Q: What does r2SCAN give for a neutral Co-on-Nb antisite in NbMoCo4 (R-3m) (36-atom cell, from the pure elements) (remark: doubtful)?
A: The energy of formation is 0.5 eV.

Task: estimate the MN15-L result for an O-for-N substitution (O(N)) (next to 3 In and 1 Sc) in trigonal Sc2In3AlN6 (P31m) (16.7% O-doped).
Answer: optical reflectance for 589 nm light 11.00 %, n at 589 nm 1.949, Im(ñ) at 589 nm 0.251, n at 193 nm 2.247 and Im(ñ) at 193 nm 1.690

Task: estimate the LDA result for a P-for-Sn substitution (P(Sn)) in 1T-stannic selenide (P-3m1) (on 1 of 9 sublattice sites) (remark: doubtful).
Answer: net spin magnetic moment per cell 0.005 Bohr magnetons and highest spin magnetic moment among all atomic sites 0.000 Bohr magnetons

Q: What does HSE06 give for tetragonal YHf4Co5 (P4/mmm) (remark: doubtful: it includes the strain energy of another functional's geometry)?
A: The E_f is -0.5 eV per atom.

Task: estimate the r2SCAN+SOC result for a neutral Mo-on-Nb antisite in Nb2WMo (P4/mmm) (32-atom cell, from the pure elements) (remark: doubtful: it includes the strain energy of another functional's geometry).
Answer: energy of formation 0.0 eV

Q: What does r2SCAN give for tetragonal Ti3AuAl2 (P4/mmm)?
A: The atomic volume is 16 Å³ per atom.

Task: estimate the LDA+U result for a (0001) thin film of Ba (elemental barium) (roughly 14 Å in thickness, outermost Ba sites occupied by Eu).
Answer: magnetic moment 3.7 μB/atom

Q: What does WC give for the (010) surface plane of monoclinic In3PSb2 (Cm) (slab thickness = 6.7 Å)?
A: The E_vac − E_CBM is 4.3 eV.

Task: estimate the r2SCAN result for the (0001) surface plane of hexagonal SrHg3 (P6_3/mmc) (slab thickness = 5.1 Å).
Answer: surface energy 0.5 J m⁻²

Task: estimate the LDA result for hexagonal Ag5Se (P-62m) (remark: doubtful: it includes the strain energy of another functional's geometry).
Answer: E_f 0.0 eV per atom

Task: estimate the SevenNet-l3i5+D3(BJ) (machine-learned potential) result for monoclinic ordered Hf0.5Ti0.5Se2 (Pc).
Answer: B0 73 GPa

Q: What does HSE06+D3(BJ) give for a two-dimensional crystal of monoclinic HfVS2Se2 (Cm) (number of layers: 1) (remark: doubtful)?
A: The work function φ is 6.3 eV.

Task: estimate the SevenNet-0 (machine-learned potential) result for monoclinic Y6Bi5Te (C2/m).
Answer: arithmetic mean of the Voigt and Reuss shear moduli 17.79 GPa, VRH-averaged elastic modulus E 48.19 GPa, ν (Hill average) 0.354, polycrystalline longitudinal elastic wave velocity vl 3.245 km s⁻¹, transverse acoustic velocity vT in polycrystalline form 1.541 km s⁻¹ and elastic-constant Debye temperature TD 163.4 K

Q: What does HSE03 give for the (010) surface plane of monoclinic La5Ag4 (C2/m) (slab thickness = 6.0 Å)?
A: The calculated Eg is 0.0 eV.

Task: estimate the r2SCAN result for a Ge-for-C substitution (Ge(C)) (site 3 of 8) in rhombohedral WSiC2 (R3m) (12.5% Ge-doped).
Answer: cell length a 3.067 angstrom, cell parameter along the c axis 71.63 angstrom, mean dopant–neighbour distance over the 4 closest atoms 2.689 angstrom and per-atom volume change ΔV/V0 5.168 %

Q: What does PET-OMat-S+D3(BJ) (machine-learned potential) give for a two-dimensional crystal of monoclinic ordered In0.5Ga0.5S (Cm) (2-layer)?
A: The energy of cleavage is 0.5 J m⁻².

Task: estimate the HSE06 result for a neutral Ni-on-Ga antisite defect (Ni(Ga)) (12-fold site) in tetragonal UNiGa5 (P4/mmm) (cell size N_atoms = 28) (remark: not the ground state).
Answer: DOS near EF (about ±0.4 eV) 0.315 states/eV per atom, degree of spin polarisation around EF -7.16 % and highest spin magnetic moment among all atomic sites 1.986 Bohr magnetons

Task: estimate the HSEsol result for the (11-20) surface plane of trigonal In2GaP2As (P-3m1) (slab thickness = 9.5 Å) (remark: doubtful: it includes the strain energy of another functional's geometry).
Answer: surface energy 0.5 J m⁻²

Q: What does PBEsol give for a Bi-for-Se substitution (Bi(Se)) in cubic Cu3SbSe4 (P-43m) (on 1 of 16 sublattice sites)?
A: The DOS near EF (about ±0.4 eV) is 0.442 states/eV per atom.

Q: What does PBEsol give for monoclinic CaMgAl (C2/m)?
A: The DOS near EF (about ±0.4 eV) is 0.585 states/eV per atom.

Q: What does PBEsol+D3(BJ) give for the (110) surface of SrSiAs2 (I-42d) (5.0 Å film)?
A: The VBM depth below vacuum is 4.4 eV.

Task: estimate the HSE06 result for a Fe-for-Si substitution (Fe(Si)) in chalcopyrite zinc silicon diphosphide (on 1 of 8 sublattice sites).
Answer: cell length a 5.390 angstrom, cell parameter along the c axis 10.44 angstrom, mean dopant–neighbour distance over the 4 closest atoms 2.172 angstrom and per-atom volume change ΔV/V0 -0.755 %

Q: What does optB88-vdW give for a Lu-for-Sn substitution (Lu(Sn)) in hexagonal Ni3Sn (on 1 of 6 sublattice sites)?
A: The substitution energy is -1.4 eV.

Task: estimate the BEEF-vdW result for a neutral In-on-Rh antisite defect (In(Rh)) in tetragonal Zr2Rh2In (P4/mbm) (cell size N_atoms = 30).
Answer: DOS near EF (about ±0.4 eV) 0.628 states/eV per atom